First-principles data

| Formula | Space group | Case | Functional | Remark | Result |
|---|---|---|---|---|---|
| atomic H adsorbed on Si-terminated IrSi(011) (axes b < a < c) precovered with 5.1 F per nm² | - | 1.57 nm² cell | RPBE//rev-vdW-DF2 | the same calculation in rev-vdW-DF2 missed its lab check on clean surfaces | formation energy with H2(g) as the reference state -0.44 eV; adsorption energy difference from the bare surface (positive if weaker) -0.21 eV |
| In_Zr substitutional defect in amorphous Ni50Zr50 | - | sample mean, one value per site | DFT (r2SCAN) | not checked against measurements; a learned potential made the glass; only 2 sites gave a value | E_sub with μ_In and μ_Zr set to the bulk elements -0.23 eV |
| amorphous In-Ga-Zn-O (In:Ga:Zn = 1:2:1) | - | O atom (bonded to 2 In and 1 Ga; 2.40 Å from the defect) at an O vacancy with one H 3.9 Å away (charge -1; as H on metal; the missing O was bonded to 1 In, 2 Ga and 1 Zn; the metals nearest to the vacant site are Ga at 1.8 Å, In at 2.0 Å, In at 2.2 Å, Zn at 2.5 Å and In at 3.2 Å) | DFT (r2SCAN) | not checked against measurements; a learned potential made the glass; the structure isn't a minimum in HSE06; metals trap two of the electrons, and in HSE06 such forms are almost never as stable as charge +1; without the cell's charged background, about 0.2 eV higher per unit of positive charge; with the core hole its sign may differ | ΔEB(O 1s, initial state) with respect to the pristine-film O average -0.65 eV; O 1s binding energy shift in the initial-state approximation, relative to the same atom without the defect -0.27 eV |
| fluorinated anatase TiO2 (001) surface bearing 4.7 terminal F/nm² | - | etch step *TiF + *O + HF(g) + HF(g) → *TiF-F + *O-H + HF(g) (HF splitting its H-F bond over TiF and O, with a second HF as the proton's relay), lateral cell area of 1.28 nm² | RPBE//r2SCAN+rVV10 | not checked against measurements | E_coads of both molecules before reaction (negative if bound) -0.31 eV; reaction energy at infinite separation of both reactants and products -0.31 eV; reaction energy with products still adsorbed, relative to the separated reactants 0.01 eV; energy to desorb the gaseous product -0.32 eV |
| T-phase (P42/nmc) HfO2 (101) film with 6 layers of metal ions and vacuum on both sides | - | indexed on a 3.6 × 3.6 × 5.2 Å cell, with 2 H2O taken up on each face, doped with 2 N for O and 1 O vacancy per 45 Å² cell, dopants in the outermost cation layer at the face with the lower vacuum level before doping | r2SCAN on r2SCAN+rVV10 geometries | the same calculation in r2SCAN+rVV10 missed its lab check; the doped film is only metastable | segregation energy relative to the middle of the film (negative if favorable) -1.086 eV per N |
| amorphous SiO2 (1.4 free OH nm⁻²) | - | one impact of a neutral 25 eV Ne atom, 0 K slab, normal-incidence trajectory whose line lies 0.34 Å from O 0.6 Å under the top and 1.46 Å from Si 1.2 Å under the top | r2SCAN molecular dynamics | not checked against measurements; the total energy wasn't well conserved; one trajectory, not a mean; a learned potential made the glass | E_kin(reflected Ne) 1.03 eV; Ne energy retention on reflection 4.1 % |
| Si2Cl6 adsorbed on Si-terminated NiSi2(111) precovered with 15.6 Si per nm² | - | 1.15 nm² cell | rev-vdW-DF2 | - | d_Cl–Si of the adsorbed species 2.05 Å; intramolecular Si–Si bond length of the adsorbed species 2.37 Å |
| Hf0.5Zr0.5O2:Ti (12.5 cat%) in the monoclinic P21/c phase | - | -2% biaxial strain relative to the polar phase's (001) plane, lowest-energy orientation for this phase, one Hf14Zr14Ti4O64 SQS cell | DFT (PBEsol) | not checked against measurements | smallest of the three pseudocubic lattice parameters 4.892 Å; intermediate edge length of the pseudocubic cell 5.121 Å; long-axis lattice parameter of the pseudocubic cell 5.317 Å |
| Al3Hf | I4/mmm | free-standing (112) slab, 1.17 nm thick,, Al3Ti-type (D0₂₂), slab of 5 atomic layers | RPBE on rescaled r2SCAN geometries | this method missed its lab check on elements' work functions | Φ 3.91 eV |
| orthorhombic (Pca2_1) ZrO2(001) ferroelectric capacitor with Ir(110) electrodes at zero bias | - | 8 cation planes thick, fcc Ir strained to fit the film, abrupt single-domain model, polarization counted from cubic fluorite, polarized from bottom to top, with one O moved from the film's outermost layer into the electrode at the bottom interface, one per 80 Å², neutral cell, planes counted from the interface that the polarization points away from | r2SCAN+rVV10 | not checked against measurements | electronic density of states D(EF) in cation layer 1 0.044 per eV per cation; electronic density of states D(EF) in cation layer 2 0.0029 per eV per cation; electronic density of states D(EF) in cation layer 3 0.00018 per eV per cation; electronic density of states D(EF) in cation layer 4 1.2e-05 per eV per cation; electronic density of states D(EF) in cation layer 5 2.5e-05 per eV per cation; electronic density of states D(EF) in cation layer 6 0.00035 per eV per cation |
| amorphous W39Si23N38 with one added Mg atom | - | relaxed from the largest voids, site-averaged | PBEsol on r2SCAN geometries | not checked against measurements; a learned potential made the glass; the glass settled further at some sites | solution energy referenced to bulk Mg -1.22 eV |
| amorphous In-Ga-O with In:Ga = 1:1 | - | O atom (bonded to 3 In; 3.85 Å from the defect) at interstitial H (charge -1; as H on metal; nearest metals Ga at 1.7 Å, In at 1.8 Å, Ga at 2.7 Å, In at 3.1 Å and Ga at 3.3 Å) | HSE06 on r2SCAN geometries | such values missed their lab check; a learned potential made the glass; usually not the lowest form at this charge; includes a lasting rearrangement of the glass | ¹⁷O quadrupole coupling constant (C_Q) 5.69 MHz |
| HfZrO4 (HZO) | Pc | pair made of a N substitutional on O and an Al substitutional on Zr (NO–AlZr), polar orthorhombic phase, Hf and Zr in alternate (001) planes, charge -1, spin 1/2, on the O site with 1 Hf and 2 Zr at a mean 2.11 Å, about C1 symmetry, nucleus: Al with 5 O at 1.92 to 2.06 Å and 1 N at 1.97 Å, part of the defect, 1.97 Å from the atom with the most spin | r2SCAN on HSE06 geometries | - | ²⁷Al quadrupolar coupling constant -6.20 MHz; spin-up minus spin-down electron count in the atom's Voronoi cell -0.005 electrons |
| elementary step CH3CH2OH* → CH3CH2O* + H* on EtCp-covered Ir(111) (1.9 EtCp nm⁻²) | - | simulation cell of 1.61 nm² in the surface plane | rev-vdW-DF2 | this method missed its lab check on clean surfaces' barriers; it binds differently on the clean surface; the clean surface's cell may differ in width | change in apparent activation energy relative to the clean surface, both measured from the gas phase 0.10 eV |
| bixbyite indium(III) oxide | - | pair made of a Hf substitutional on In and an Al substitutional on In (HfIn–AlIn), charge +1, on the In site with 6 O at 2.18 Å and the In site with 6 O at 2.13 to 2.23 Å, atom: Hf with 6 O at 2.05 to 2.18 Å, part of the defect | r2SCAN ΔSCF | such values missed their lab check, which had only other elements; the frozen core may make Hf's shifts 10 to 20% too large | Hf 4f XPS chemical shift vs. Hf on the In site (q = +1) -0.02 eV; Hf 4f BE shift due to initial-state effects, relative to the Hf-on-In defect at q = +1 -0.01 eV; final-state screening term in ΔEB(Hf 4f) relative to Hf_In(q = +1) -0.01 eV |
| amorphous In-Ga-O with In:Ga = 1:2 | - | O vacancy (charge +1; the missing O was bonded to 1 In and 2 Ga; nearest metals Ga at 1.6 Å, In at 1.8 Å, Ga at 2.6 Å, Ga at 3.3 Å and In at 3.4 Å) | LAK on r2SCAN geometries | not checked against measurements; a learned potential made the glass; this form is never the stable one in HSE06 | overall ESR hyperfine broadening from In, Ga and H nuclei (standard deviation σ) 123.3 mT; standard deviation of the full EPR spectrum due to In, Ga and H hyperfine splittings excluding the largest-contributing nucleus 59.5 mT; PR_spin (fraction of cell, ≈180 atoms) 0.044 |
| zinc-blende ZnSe | F-43m | zinc–selenium divacancy (VZn–VSe), charge 0, atom: Se with 3 Zn at 2.38 to 2.40 Å, 2.3 Å from the defect | DFT (r2SCAN) | - | ground-state q_Bader(Se) -0.74 e; Δq_Bader(Se) relative to the pristine bulk 0.06 e |
| amorphous CaMgSi2O6 with one added Rh atom | - | in charge state 0, mean value across supercells | DFT (r2SCAN) | a learned potential made the glass | Bader atomic charge of Rh at the TS of the hop -0.02 e; total magnetic moment at the transition state of migration 1 Bohr magnetons; NN distance of Rh (migration transition state, TS) 2.20 Å; network deformation energy of the glass in the activated state of the diffusion hop 1.00 eV |
| wurtzite GaN | P63mc | Fe on Ga's site next to O on N's site, in its lowest form at each charge | hybrid DFT (HSE06) | not checked against measurements | shift of the defect formation energy on -1.5% hydrostatic volume change, q = +1, Fermi level pinned at the valence band maximum 27 meV; shift of the defect formation energy on +1.5% hydrostatic volume change, q = +1, Fermi level pinned at the valence band maximum -27 meV; ΔE_form (-2% biaxial strain, (001) plane, q = +1, EF at VBM) 135 meV; ΔE_form (+2% biaxial strain, (001) plane, q = +1, EF at VBM) -16 meV; formation energy at -1% strain under [100] uniaxial stress relative to the unstrained crystal, charge state +1, energetically most favourable orientation, Fermi level at the valence band maximum 53 meV; formation energy at +1% strain under [100] uniaxial stress relative to the unstrained crystal, charge state +1, energetically most favourable orientation, Fermi level at the valence band maximum 7 meV |
| Ni2Al3 | P-3m1 | free-standing 0.4 nm thick (11-20) film, 2 atomic layers, 300 K, current along [1-100] | PBEsol on rescaled r2SCAN geometries | not checked against measurements | width-normalised Sharvin conductance GSh/W 6.08 G₀/nm; ballistic conductance per unit area 1.18 ×10¹⁵ S/m²; ballistic conductance per area normalized to the bulk value 1.95; conductivity relative to bulk at the same constant relaxation time 1.29 |
| H2* → 2 H* on acac-precovered Rh(211) (2.2 acac/nm²) | - | 1.78 nm² cell, acac: acetylacetonate | harmonic transition-state theory on r2SCAN+rVV10//rev-vdW-DF2 | the same calculation in rev-vdW-DF2 missed its lab check on clean surfaces' barriers; it may split as it lands; the slab's lower magnetic state isn't used | 200 °C forward rate constant, log10(k/s⁻¹) 13.0; 300 °C forward rate constant, log10(k/s⁻¹) 13.1; 400 °C forward rate constant, log10(k/s⁻¹) 13.1 |
| zircon-type hafnium orthosilicate | - | Ni substitutional on Hf (NiHf), charge 0, spin 1, about C1 symmetry, nucleus: O with 1 Si at 1.61 Å, 1 Ni at 2.04 Å and 1 Hf at 2.21 Å, 2.04 Å from the atom with the most spin | PBEsol on HSE06 geometries | - | a_iso(¹⁷O) -30.9 MHz; ¹⁷O anisotropic HFCC A_aniso (A∥ = A_iso + 2A_aniso) -4.50 MHz; ¹⁷O quadrupolar coupling constant CQ 3.31 MHz; spin-up minus spin-down electron count in the atom's Voronoi cell 0.048 electrons |
| pristine Pt(111) | - | W atom (in C5O5W; bonded to 5 C, and to 2 Pt of the surface) of the adsorbed product of the step W(CO)6 → W(CO)5* + CO*, surface coverage 0.94 nm⁻² | r2SCAN+rVV10 | the program warned about the relaxation's electronic state; the product may have lower forms | shortest W–C bond length 2.04 Å; longest W–C bond length 2.14 Å; shortest W–Pt bond length to the surface 2.60 Å; max. W-Pt bond length (adsorbate-substrate) 2.64 Å; height above the topmost non-hydrogen atom of the adsorbate-free surface 2.1 Å |
| Si_Hf substitutional defect near the interface of Hf0.5Zr0.5O2(100) in its orthorhombic phase on amorphous SiO2 | - | 6.3 Å into the orthorhombic Hf0.5Zr0.5O2 from interface 1, at a site bonded to 7 O, Fermi level at the VBM of orthorhombic Hf0.5Zr0.5O2, against Si and hcp Hf | HISS | one site in one model; a hybrid's energy for a metal is a doubtful reference; not checked against measurements | defect formation energy in charge state +2 1.34 eV; defect formation energy in charge state +1 3.22 eV; defect formation energy in charge state 0 4.70 eV; defect formation energy in charge state -1 10.53 eV; defect formation energy in charge state -2 16.30 eV |